An As atom occupying an O lattice site (4-fold site) in Sr2SnO4 [Cmce, #64] (1 in 16) was studied in vdW-DF-C09 (remark: doubtful), where its net spin moment of the cell equals 0.333 μB and its largest spin moment on one atom equals 0.095 μB.

A neutral O-site vacancy (6-fold site) in BaMgLa2O5 [Immm, #71] (45-atom cell) was studied in PBEsol+D3(BJ), where its net spin moment of the cell equals 0.000 μB and its largest spin moment on one atom equals 0.000 μB.

Within r2SCAN+rVV10, In substituting for Zr in ZrO2 [Pca21] (1 in 8) is found to have a net spin moment of the cell of 1 μB.

Within LDA, a neutral Ta-on-Sc antisite in ScTaO4 [P2/m, #10] (24-atom cell) (remark: doubtful: the moment doesn't fit the electron count, so bands are partly filled on this k-mesh) is found to have a net spin moment of the cell of 0.614 μB and a largest spin moment on one atom of 0.357 μB.

Within MVS, Cd substituting for V in scheelite-type YVO4 [I41/a] (1 in 4) is found to have a net spin moment of the cell of 3.002 μB and a largest spin moment on one atom of 0.636 μB.

A Si atom occupying a P lattice site (site 2 of 2) in CsP2H3O6 [P-1, #2] (1 in 4) was studied in HLE17, where its net spin moment of the cell equals 0.999 μB and its largest spin moment on one atom equals 0.126 μB.

Within r2SCAN+D3(BJ), a Ni atom occupying a Ga lattice site (site 1 of 3) in monoclinic GaTe [C2/m, #12] (1 in 18) (remark: doubtful: the moment doesn't fit the electron count, so bands are partly filled on this k-mesh) is found to have a net spin moment of the cell of 1.248 μB and a largest spin moment on one atom of 0.949 μB.

A Sc atom occupying a Ge lattice site in GeS2 [P42/nmc, #137] (1 in 8) was studied in HISS (remark: doubtful), where its net spin moment of the cell equals 1 μB.